Simulation summary

PBEsol run on CaO6PbTi2 [Pmm2] finished: volume = 12.6 Å^3/atom
r2SCAN run on Hf2ZrRuN4 [Pmmm], -0.8% biaxial strain in the (001) plane finished: volume = 11.2 Å^3/atom